First-principles data

Formula, Space group, Case, Method, Result
IrPTe, Pbca, "tin incorporated on the phosphorus sublattice (Sn_P), 1 in every 8 substituted", r²SCAN+rVV10, ΔE_sub 1.68 eV
Ca3Mg4 intermetallic, P6_3/m, "(0001)-oriented surface, slab thickness = 8.2 Å", r²SCAN+D3(BJ), calculated energy gap 0.00 eV